We ran DFT (r2SCAN) on rhombohedral NpLiO4 in R-3m and found that its ΔEf is -2.5 eV atom⁻¹.

We ran PBEsol, quasi-harmonic to first order on orthorhombic NiSi3P3 in Imm2 and found that its average linear thermal expansion coefficient at 300 K (PBEsol) is 3.1 ×10⁻⁶ K⁻¹, its average αL (PBEsol, 300–1000 K) is 4.4 ×10⁻⁶ K⁻¹, its average Grüneisen parameter at 300 K (PBEsol) is 0.52 and its (∂P/∂T)_V at 300 K from PBEsol is 1.01 MPa/K.

We ran DFT (r2SCAN) on trigonal In2Mg3N in P-3m1 and found that its ρ is 4.46 g/cc, its formation energy with respect to competing phases is 72 meV atom⁻¹, its atomisation energy per atom is 2.84 eV atom⁻¹ and its N(EF) is 0.18 per eV per atom.

When FeB-type NiY in Pnma is calculated with DFT (r2SCAN), the mean absorption cross section per unit volume of a small sphere in water at wavelengths from 700 to 1350 nm is 4.8 μm² per μm³ and the mean absorption cross section per unit volume of a small sphere in water at wavelengths from 400 to 700 nm is 16.6 μm² per μm³.

When KBiO2 in Cm is calculated with DFT (r2SCAN), the ΔEf is -1.4 eV atom⁻¹.

When tetragonal Ca2LiNS in P4/mmm (gap: own, wavelength: 589, thickness: 500) is calculated with r2SCAN with independent particles and r2SCAN's gap, where absorption reaches 1 per μm, the threshold energy hν for an absorption coefficient of 1 per micron is 1.57 eV.

We ran DD-RSH-CAM with spin-orbit coupling on trigonal GaCa2SeBr5 in P3m1 and found that its calculated band gap is 3.4 eV.

When PbSnS3 in Pnma is calculated with r2SCAN+rVV10, the average electron effective mass is 0.57 m_0.

We ran DFT (r2SCAN) on rhombohedral ThLu2S in R-3m and found that its formation energy with respect to competing phases is 22 meV atom⁻¹ and its N(EF) is 0.82 per eV per atom.

We ran hybrid DFT (HSE06) on orthorhombic YbB2C2 in Pbcn and found that its calculated band gap is 0.2 eV.

When elpasolite Cs2NaLuBr6 in Fm-3m is calculated with DFT (r2SCAN), the static dielectric constant ε0 is 8.

When orthorhombic In2PtBa in Cmcm is calculated with DFT (r2SCAN), the solar-weighted absorptance of a planar surface is 43 %, the plasmonic figure of merit −ε′/ε″ at 633 nm is 0.18, the optical reflectivity at a wavelength of 633 nm is 54 %, the daylight transmittance at a film thickness of 10 nm is 30 % and the difference in reflectivity between polarization directions at a wavelength of 633 nm is 6 points.

We ran hybrid DFT (HSE06) on trigonal Li2TeCl6 in P-31m and found that its calculated min. direct gap is 3.30 eV.

When tetragonal ScCa2AsS2 in I4/mmm is calculated with DFT (r2SCAN), the ΔEf is -2.1 eV atom⁻¹.

We ran DFT (PBEsol) on hexagonal TaIn3Se2 in P-6m2 and found that its ΔEf is -0.4 eV atom⁻¹.

When orthorhombic CdI3 in Pmmn is calculated with r2SCAN+D4, the ΔEf is -0.5 eV atom⁻¹.

We ran r2SCAN+rVV10 on monoclinic CuSe2Cl in P2_1/c and found that its net magnetization is 0.0 μ_B/atom.

When monoclinic SnGeI4 in P2/m is calculated with vdW-DF-cx, the net magnetization is 0.0 μ_B/atom.

When tetragonal CaLi2GeO4 in I-42m is calculated with DFT (PBEsol), the ΔEf is -2.3 eV atom⁻¹.

We ran hybrid DFT (HSE06) on tetragonal AcNaO2 in I4_1/amd and found that its volume is 18 Å^3/atom.

When Ca3CdBr8 in R-3m is calculated with r2SCAN+rVV10, the highest zone-centre vibrational wavenumber excluding the longitudinal-optical (LO) shift is 264 cm^-1, the position of the strongest Raman peak between 120 and 400 cm⁻¹ is 138 cm^-1, the scattering efficiency S of the strongest band at Raman shifts from 120 to 400 cm⁻¹ is 157.1 10⁻⁹ per cm and steradian, the total Raman scattering efficiency in the 120–400 cm⁻¹ range (excluding LO modes) is 225.1 10⁻⁹ per cm and steradian and the integrated intensity of the strongest Raman peak between 120 and 400 cm⁻¹ relative to the total above 50 cm⁻¹ (LO modes excluded) is 57 %.

We ran hybrid DFT (HSE06) on rhombohedral MoWO6 in R3 and found that its calculated min. direct gap is 3.74 eV.

When rhombohedral LuSI in R-3m is calculated with vdW-DF-cx, the ΔEf is -1.7 eV atom⁻¹.

When orthorhombic PdSrGe2 in Cmcm is calculated with DFT (r2SCAN), the volume is 22 Å^3/atom.